formula  symmetry  functional  4p orbital population per Ge atom (occupied states)  normalized first moment of the occupied Ge 4p projected density of states about E<sub>F</sub> [eV]
Pd<sub>2</sub>CuGe  Cmcm, orthorhombic  r2SCAN  2.8  -4.56